Simulation summary

orthorhombic Pd3 Pt3 Rh2 in C222, No. 21 by DFT-HSE06 -> density of states N(E) averaged over approximately E_F ± 0.2 eV 1.078 states/eV per atom
hexagonal Hf5 Ta1 in P-62m, No. 189 by r²SCAN+rVV10 -> density of states N(E) averaged over approximately E_F ± 0.2 eV 1.056 states/eV per atom
ScInGaNiO6 in R3 by DFT-r2SCAN -> density of states N(E) averaged over approximately E_F ± 0.2 eV 0.441 states/eV per atom, spin polarization around the Fermi energy 100 %
monoclinic Ag2 Ba3 Bi4 in C2/m, No. 12 by DFT-PBEsol -> density of states N(E) averaged over approximately E_F ± 0.2 eV 0.311 states/eV per atom, Hill shear modulus 15.21 GPa, Young's modulus E in the Hill approximation 39.83 GPa, polycrystalline Poisson's ratio ν (Hill average) 0.310, longitudinal wave speed c_L in a polycrystal 2.641 km s⁻¹, speed of sound (shear waves, polycrystal) 1.387 km s⁻¹